According to r²SCAN+rVV10, monoclinic Cs2 Li2 Se4 Th1 in C2/m has a computed least direct gap of 2.57 eV and a computed band gap with spin-orbit coupling of 2.37 eV.
At the HSE06 hybrid DFT level, monoclinic Ir1 Li1 O6 Pm2 in P21/c (remark: 4f levels left out) shows a computed least direct gap of 1.53 eV.